Calculated properties

crystal  symmetry  system  theory  remark  result
LiAgC2  P-6m2  (11-20) surface, 3.8 Å film  HSE06  -  theoretical E$_g$ 3.87 eV
barium rhodium boride (BaRh$_2$B$_2$)  I4/mmm  (101) face, 11.0 Å slab  r²SCAN+SOC  doubtful: it includes the strain energy of another functional's geometry  surface energy 1.49 J m-2